Simulation summary

According to MACE-MPA-0 (machine-learned potential), six-layer hexagonal RuBaO$_3$ has an energy of formation of -1.90 eV per atom.
At the MACE-MPA-0 (machine-learned potential) level, Pb$_2$UTeO$_8$ [P2$_1$/c] shows an energy of formation of -2.00 eV per atom.
According to mBEEF, FeMg$_3$O$_4$ [Pm$\bar{3}$m] has an energy of formation of -2.51 eV per atom.
According to r2SCAN, CuRb$_3$Cs$_2$Sb$_2$ [R3m] has an energy of formation of -0.49 eV per atom.
At the MACE-MPA-0 (machine-learned potential) level, InSc$_2$S [R$\bar{3}$m] shows an energy of formation of -1.17 eV per atom.
At the N12 level, Co6Al7Ga [Pm] (remark: doubtful: it includes the strain energy of another functional's geometry) shows an energy of formation of -0.55 eV per atom.
At the HSE06 level, NiCoRu$_2$ [R$\bar{3}$m] (remark: doubtful: it includes the strain energy of another functional's geometry) shows an energy of formation of 0.19 eV per atom.
According to r2SCAN, Cd$_9$Y$_2$Ce [Immm] (remark: doubtful: it includes the strain energy of another functional's geometry) has an energy of formation of -0.30 eV per atom.
According to LDA, Rh5InAl4 [P4/mmm] (remark: doubtful: it includes the strain energy of another functional's geometry) has an energy of formation of -0.97 eV per atom.
At the HSE06 level, PtIr$_4$V$_5$ [P4/mmm] (remark: doubtful: it includes the strain energy of another functional's geometry) shows an energy of formation of -0.60 eV per atom.
According to r2SCAN+SOC, CuPtLa$_2$Ge$_4$ [Amm2] (remark: doubtful: it includes the strain energy of another functional's geometry) has an energy of formation of -0.84 eV per atom.
At the r2SCAN level, Cd$_2$AgCu$_3$Ge$_2$S$_2$Te$_6$ [P1] shows an energy of formation of -0.27 eV per atom.
According to HSE06+D3(BJ), V$_3$NbTe$_8$ [R$\bar{3}$m] (remark: doubtful: it includes the strain energy of another functional's geometry) has an energy of formation of -0.48 eV per atom.
At the MACE-MPA-0 (machine-learned potential) level, AgNCO [Cmcm] (remark: doubtful: it includes the strain energy of another functional's geometry) shows an energy of formation of 0.24 eV per atom.
According to r2SCAN, ordered Mg$_{0.2}$Cd$_{0.4}$Hg$_{0.4}$S [I$\bar{4}$m2] has an energy of formation of -0.75 eV per atom.
According to MACE-MPA-0 (machine-learned potential), PuCs$_2$O$_2$Br$_4$ [C2/m] has an energy of formation of -2.09 eV per atom.
According to LDA, Zn$_7$CuBa$_2$ [P$\bar{4}$m2] (remark: doubtful: it includes the strain energy of another functional's geometry) has an energy of formation of -0.10 eV per atom.
According to WC, ZnRhZrMg [F$\bar{4}$3m] (remark: doubtful: it includes the strain energy of another functional's geometry) has an energy of formation of -0.47 eV per atom.
At the PBEsol level, Sn$_3$Co$_4$Hf$_8$Sb [Cm] shows an energy of formation of -0.43 eV per atom.
At the SevenNet-0+D3(BJ) (machine-learned potential) level, YSI [Pmmn] shows an energy of formation of -2.04 eV per atom.
According to HSE06, GaAuAg$_2$F$_6$ [C2/m] has an energy of formation of -1.69 eV per atom.
At the PET-MAD-S 1.6 (machine-learned potential) level, SnCdTlKTe$_4$ [I222] shows an energy of formation of -0.62 eV per atom.
At the rev-vdW-DF2 level, Mo2Sn2Se7S [Pm] shows an energy of formation of -0.29 eV per atom.
At the LDA level, InNa$_4$Br$_5$ [I4/m] (remark: doubtful: it includes the strain energy of another functional's geometry) shows an energy of formation of -1.63 eV per atom.
At the r2SCAN level, W$_9$VNbTa [Imm2] shows an energy of formation of -0.07 eV per atom.
Experiment gives W2C (phase not stated) a formation enthalpy of -6.3 kcal/mol (298 K, combustion calorimetry). At the HSE06 level, W$_2$C [P$\bar{3}$1m] (remark: doubtful: it includes the strain energy of another functional's geometry) shows an energy of formation of -0.01 eV per atom.
According to PBEsol, GaAgOS [P2$_1$/c] has an energy of formation of -0.90 eV per atom.
According to PET-OMat-S (machine-learned potential), Sn$_3$Au$_3$K [Pmmn] has an energy of formation of -0.31 eV per atom.
According to PET-OMat-S (machine-learned potential), NiFe$_2$As [I$\bar{4}$] has an energy of formation of -0.07 eV per atom.
At the r2SCAN+D3(BJ) level, Li6SnSi2F18 [P3] shows an energy of formation of -3.26 eV per atom.
At the r2SCAN level, Hf3O [P6322] shows an energy of formation of -1.45 eV per atom.
At the PET-OMat-S+D3(BJ) (machine-learned potential) level, beryllium cadmium tin phosphide (BeCdSn2P4) [I-4] shows an energy of formation of -0.13 eV per atom.